crystal  symmetry  case  method  remark  calculated minimum vertical band gap [eV]
Pb4CdTe5  -  film, in (100) orientation,, around 8 Å thick, {322} surface in the parent cubic setting, substitutional S on the outermost Te sites  HSE  -  1.016
Mg2HgSe3  #9  -  HSE  -  2.149
InGaTe3  C2  (100) surface, 12.8 Å film  GGA-PBEsol  doubtful: the gap is so narrow that the bands may be crossed or inverted  0.047
ordered InP0.75Sb0.25  #160  (11-20) facet, 10.7 Å slab  LDA  -  0.671
GeSi2  #141  (110) facet, 9.6 Å slab, dangling bonds saturated with H  r2SCAN+rVV10  -  1.500
Pb5S3Se2  C2/m  (100) surface, 12.2 Å film  HSE  -  1.524
Sb6S4Se2Te3  #8  free-standing 2D crystal, thickness 1 layer  r2SCAN+rVV10  -  0.939
ZnWN2  #194  (11-20) facet, 5.8 Å slab  LDA  doubtful: the gap is so narrow that the bands may be crossed or inverted  0.056